Computed values

r²SCAN gives orthorhombic GdO$_4$Ru [Pca2$_1$] a density of 7.31 g/cm3, an energy above the lowest-energy combination of other phases of 41 meV atom⁻¹ and a cohesive energy of 5.82 eV/atom.

r²SCAN predicts that Na8GeO3N2 [P1] has a density of 2.62 g/cm3, an energy above the lowest-energy combination of other phases of 71 meV atom⁻¹ and a cohesive energy of 3.09 eV/atom.

r2SCAN+rVV10 predicts that ZnGaPO [P21] (no spin) has a density of 4.73 g/cm3 and a cohesive energy of 3.83 eV/atom.

r²SCAN gives cubic Be$_{32}$Co$_4$Fe$_{11}$Hf [F$\bar{4}$3m] a density of 5.12 g/cm3, an energy above the lowest-energy combination of other phases of 22 meV atom⁻¹, a cohesive energy of 4.35 eV/atom and a N(E$_F$) of 0.29 per eV per atom.

r2SCAN+rVV10 gives triclinic Cr$_2$PdSe$_4$ [P$\bar{1}$] a density of 6.33 g/cm3, a cohesive energy of 3.91 eV/atom and a N(E$_F$) of 0.105 per eV per atom.

r2SCAN+U gives tetragonal CrF$_5$Sc [P4/nmm] a density of 2.89 g/cm3 and an energy above the lowest-energy combination of other phases of 195 meV atom⁻¹.

r²SCAN predicts that monoclinic Ca$_3$La$_2$N$_4$ [Cm] has a density of 4.34 g/cm3, an energy above the lowest-energy combination of other phases of 56 meV atom⁻¹ and a cohesive energy of 4.85 eV/atom.

r²SCAN predicts that monoclinic O$_6$RuVY [P2$_1$/c] has a density of 5.57 g/cm3, an energy above the lowest-energy combination of other phases of 145 meV atom⁻¹ and a cohesive energy of 6.02 eV/atom.

r2SCAN+U gives orthorhombic AlO$_5$ScZr [Pbam] (NSP calculation) a density of 4.55 g/cm3.

r²SCAN gives tetragonal AlHfPt$_4$ [P4/mmm] a density of 17.64 g/cm3, an energy above the lowest-energy combination of other phases of 52 meV atom⁻¹, a cohesive energy of 6.54 eV/atom and a N(E$_F$) of 0.46 per eV per atom.

r²SCAN predicts that tetragonal BiO$_4$P [I4$_1$/a] has a density of 7.16 g/cm3, an energy above the lowest-energy combination of other phases of 45 meV atom⁻¹ and a cohesive energy of 4.88 eV/atom. As measured, BiO4P (P21/m) has a density of 6.323 g/cm³.

r²SCAN predicts that tetragonal Cu$_3$O$_5$Zn$_2$ [P$\bar{4}$m2] has a density of 5.96 g/cm3 and a cohesive energy of 3.96 eV/atom.

r2SCAN+rVV10 gives monoclinic Br$_7$GePtSm [C2/m] a density of 5.68 g/cm3 and an energy above the lowest-energy combination of other phases of 46 meV atom⁻¹.

r2SCAN+U gives triclinic MnO$_6$Y$_3$ [P$\bar{1}$] a density of 5.07 g/cm3 and an energy above the lowest-energy combination of other phases of 44 meV atom⁻¹.

r²SCAN predicts that Fe2Co4GaSi [P4/mmm] has a density of 8.28 g/cm3, an energy above the lowest-energy combination of other phases of -6 meV atom⁻¹, a cohesive energy of 4.82 eV/atom and a N(E$_F$) of 0.17 per eV per atom.

r2SCAN+rVV10 gives triclinic O$_5$Sc$_2$Sn [P$\bar{1}$] (NSP calculation) a density of 5.05 g/cm3 and a cohesive energy of 6.36 eV/atom.